DFT results

| Formula | System | Functional | Remark | log10 θeq of the intact molecule at 250 °C, neglecting reactions |
|---|---|---|---|---|
| methylated a-SiO₂ (SiOCH model) with 2.8 Si-CH₃ and 1.4 OH per nm² | bis(cyclopentadienyl)cobalt adsorbed on a full inhibitor layer of (dimethylamino)trimethylsilane (bound by SiMe3(NMe2) + H* → SiC3H9* + C2H7N; 0.7 per nm²), 1.45 nm² cell, gas at 10 Pa | transition-state theory on optB88-vdW//r2SCAN+rVV10 | not checked against measurements; one patch of a glass that a learned potential made; the slab may have a lower form; with estimated vibrations | -5.5 |